Computed values

clean Ir(111) surface, Mo atom (in MoO2; bonded to 2 O, and to 2 Ir of the surface) of the adsorbed product of the step MoO2Cl* → MoO2* + Cl* (earlier: MoO2Cl2 dissociates at its bond to Cl), coverage 0.98 per nm² by r²SCAN ΔSCF on r²SCAN+rVV10 geometries (remark: its lab check passed, but had no case like this; its calibration, in a metal, may not carry over; the product may have lower forms; less sure for a transition metal in a compound) => binding energy E_b of the molybdenum 3d5/2 level with respect to the Fermi energy after calibration to one experimental line 229.00 eV
(Ca, Nb)-codoped w-GaN with Ca on 4.17% and Nb on 2.08% of cation sites, stress-free, one quasi-random Ga45Ca2NbN48 cell, single domain by HSE06 (remark: not checked against measurements) => piezoelectric tensor component e33 0.84 C m⁻², piezoelectric tensor component e31 -0.40 C m⁻², piezoelectric tensor component e15 -0.28 C m⁻², substrate-clamped piezoelectric coefficient (e31,f) -0.64 C m⁻²
(110)-oriented silicon with hydrogen surface termination outside the reaction site, band of the bend of SiH bonded to three Si (2 modes per cell) at the reacting site before the step SbH3(g) → SbH2* + H* (at two bonded surface atoms (bare Si and bare Si)), 1.3 nm² cell by r²SCAN+rVV10 => intensity-weighted harmonic frequency ΣI_iω_i/ΣI_i 624 1/cm, ω_harm (D in place of H) 467 1/cm
gaseous Pt(MeCp)Me, name: methyl(methylcyclopentadienyl)platinum by ωB97X-D3(BJ) (remark: a ground state's spin is unsure) => Hirshfeld partial charge on platinum 0.24 e, sum of Hirshfeld atomic charges over the MeCp ligand -0.04 e, q_Hirshfeld(CH₃) -0.20 e
Y-doped tetragonal (P42/nmc) ZrO2 with Y on 18.8% of cation sites and compensating vacancies on 4.69% of O sites, stress-free, one quasi-random Zr26Y6O61 cell by r²SCAN+rVV10 (remark: not checked against measurements; nearer to cubic than to tetragonal) => Hill-averaged bulk modulus 189 GPa, VRH shear modulus 70 GPa
single Mn adatom on suspended graphene containing a divacancy with its 4 edge atoms alternately replaced by N and O by HSE06+rVV10 on r²SCAN+rVV10 geometries (remark: not checked against measurements; leaving the opening costs more) => permeation barrier across the sheet, referenced to the landing site 0.22 eV
MeSH adsorbed on TiN(111), with a full layer of O in the places of the next N, coverage 1.08 per nm², intact by rev-vdW-DF2 (remark: not checked against measurements; an idealized termination) => binding energy to the surface (negative if bound) -0.36 eV
Mo(110) (bare) against a-Si3N4 terminated by NH2 at 4.3 per nm² and NH at 4.3 per nm², initial uptake of MoOF4 after the inhibitor (dimethylamino)trimethylsilane (100 Pa; a full layer wherever it stays), precursor at 10 Pa by transition-state theory on r²SCAN+rVV10 (no better than guessing on published processes) (remark: this method missed its lab check on sticking probabilities; first steps on ideal surfaces, not a film's selectivity; one patch of a glass that a learned potential made; the slab has a lower form; this approach missed its lab check on selectivity; uptake on Mo(110) may be too high) => log10 of the relative uptake rate on Mo(110) versus Si3N4 at 250 °C 0.0, log10 of the relative uptake rate on Mo(110) versus Si3N4 at 400 °C 0.0, log10 of the relative uptake rate on Mo(110) versus Si3N4 at 550 °C 0.1
monoclinic hafnium oxide (#14), interstitial Ta (Ta_{i}), charge -1 by r²SCAN (remark: such values missed their lab check) => initial-state O 1s core-level shift ΔE_B with respect to the perfect crystal for the atom at 2.1 Å from the defect centre 0.21 eV, ΔE_B(O 1s) relative to the perfect crystal (initial state, mean of 3 atoms 2.2 Å from the defect centre) 0.35 eV, oxygen 1s initial-state core-level shift (CLS) in binding energy with respect to the pristine crystal, for the one atom with the lower value among 2 inequivalent types 2.3 Å from the center of the defect 0.18 eV, initial-state ΔE_B(O 1s) w.r.t. perfect crystal (one atom at r = 2.3 Å from defect center, higher-valued of 2 site types at this r) 0.28 eV, initial-state O 1s core-level shift ΔE_B with respect to the perfect crystal for the atom at 3.1 Å from the defect centre -0.42 eV, initial-state O 1s core-level shift ΔE_B with respect to the perfect crystal for the atom at 3.4 Å from the defect centre -0.33 eV
gaseous CuCl(C2H4), name: chloro(ethylene)copper by ωB97M-V//ωB97X-D3(BJ) => ΔE for cation relaxation from the neutral equilibrium structure -0.06 eV, anion relaxation energy (E_relaxed − E_neutral geometry) -0.26 eV
Si-O bond breaking by HF(aq) in SiO2 modeled as a Si(OSiH3)(OH)F-OSiH3 cluster, 3 further explicit waters, etchant at 1 mol/L, associative path by ωB97M-V/SMD//B3LYP-D4 (remark: this method missed its lab check) => ΔG_PC relative to isolated reactants (T = 25 °C) 22.4 kJ/mol
aqueous conversion of [Cu(H2PO4)2(H2O)4] (octahedral, doublet, ligand bound by 2 phosphoryl O, protonated at phosphoryl O ×4) to [Cu(H2PO4)2(H2O)3] (square pyramidal, doublet, ligand bound by 2 phosphoryl O, protonated at phosphoryl O ×4), balanced by liquid water; ligand, in any protonation state: phosphate by ωB97M-V/SMD//B3LYP-D4 with no outer waters (remark: not checked against measurements) => change in standard Gibbs free energy at 25 °C -3.3 kJ/mol
H-terminated Si0.5Ge0.5(100)-(2×1) with one H per dimer atom, etch step (*Si)2SiF2 + HF(g) + H2O(g) → (*Si)SiF3 + *SiH + H2O(g) (HF breaking the Si-Si back bond, with H2O as the proton's relay; once the site has reacted with 1 HF), at the Si that starts bonded to F at 1.60, F at 1.61, Si at 2.34 and Si at 2.35 Å, whose 2.35 Å bond breaks, 1.22 nm² cell by r²SCAN+rVV10 (remark: one random arrangement of the alloy) => Si-F distance at the transition state (a bond that the reaction forms) 1.63 Å, O-H distance at the transition state (a bond that the reaction forms) 0.99 Å, Si-H distance at the transition state (a bond that the reaction forms) 2.03 Å, fluorine–hydrogen separation in the transition state for the bond that breaks 2.72 Å, oxygen–hydrogen separation in the transition state for the bond that breaks 1.08 Å, scissile Si–Si bond length in the transition-state geometry 2.88 Å
elementary step CH3N(CH2)CH2C(CH2)O* + O* → CH2N(CH2)CH2C(CH2)O* + OH* on Cu(111) by rev-vdW-DF2 => C–H distance in the transition state, breaking bond 1.41 Å, transition-state H–O distance for the bond being formed 1.18 Å, TS imaginary mode frequency with a frozen slab (absolute value) 1202 1/cm, q_Bader(ads) at the TS -1.09 e, ZPE difference between transition state and initial state -0.17 eV
gas-phase reaction [GaH2(SMe)]2 → 2 GaH2(SMe) by PBE0-D3(BJ) (remark: not checked against measurements) => ΔH_diss at 298 K 151.6 kJ/mol, ΔS_rxn at 298 K and 1 bar 187 J/(mol K)
Si–F bond cleavage in Si(OH)3-F by OH⁻ in aqueous solution, 3 further explicit waters, etchant at 1 mol/L, associative path by PBE0-D3(BJ)/SMD//B3LYP-D4 (remark: this method missed its lab check) => G_rel of the reactant complex (RC) at 25 °C, with the infinitely separated reactants set to zero -27.3 kJ/mol, first transition-state Gibbs energy referenced to infinitely separated reactants (silicon–oxygen bond formation and 2 hydrogen transfers, 25 °C) 23.6 kJ/mol, relative Gibbs energy of the intermediate adduct (25 °C, separated reactants taken as zero) -15.0 kJ/mol, Gibbs free energy change ΔG on going from the separated reactants to the second TS (Si–F scission) at 25 °C -4.4 kJ/mol, ΔG_PC relative to isolated reactants (T = 25 °C) -43.4 kJ/mol